At the PBEsol on r2SCAN geometries level, an extra In atom in amorphous Ti42C17N41 (relaxed from the largest voids, mean over sites) (remark: the same calculation in r2SCAN missed its lab check; a learned potential made the glass; other atoms move most in some hops; single hops understate the barrier to diffusion) shows a lowest barrier for a single hop of 0.94 eV and a saddle-point solution energy of the lowest-barrier hop vs. bulk In of 1.88 eV.

At the RPBE on r2SCAN geometries level, Mo interstitial in a-Ta36Si14N50 (largest interstitial voids as initial sites, relaxed, arithmetic mean over sites) (remark: the same calculation in r2SCAN missed its lab check; a learned potential made the glass; the electronic state varies in some hops; the glass settled further at some sites; single hops understate the barrier to diffusion) shows a lowest barrier for a single hop of 1.42 eV and a saddle-point solution energy of the lowest-barrier hop vs. bulk Mo of 2.19 eV.

According to RPBE on r2SCAN geometries, Mg interstitial in a-Ta36Si14N50 (largest interstitial voids as initial sites, relaxed, arithmetic mean over sites) (remark: the same calculation in r2SCAN missed its lab check; a learned potential made the glass; some hops end in hardly any well; the glass settled further at some sites; single hops understate the barrier to diffusion) has a lowest barrier for a single hop of 2.10 eV and a saddle-point solution energy of the lowest-barrier hop vs. bulk Mg of 1.56 eV.

According to PBEsol on r2SCAN geometries, Ru interstitial in a-Cu50Zr50 (largest interstitial voids as initial sites, relaxed, arithmetic mean over sites) (remark: the same calculation in r2SCAN missed its lab check; a learned potential made the glass; some hops end in hardly any well; single hops understate the barrier to diffusion) has a lowest barrier for a single hop of 0.53 eV.